Simulation summary

low-cristobalite SiO₂(101) (single-silanol coverage: 4.9 nm⁻²), gain peak (mostly the N-H stretch of NH bonded to Hf and N) in the infrared difference spectrum (after less before, reacting groups only, field normal to the surface, 20 cm-1 line width) of the step O-HfCl3* + Me2NNH2 → O-HfCl2(NHNMe2)* + HCl (earlier: HfCl4 binds at O-H and loses Cl as HCl), supercell cross-section 1.6 nm² | r2SCAN+rVV10 (remark: not checked against measurements; the product may have lower forms) | IR intensity increase ΔI per cell, as one line of the same peak height: 3.2 km/mol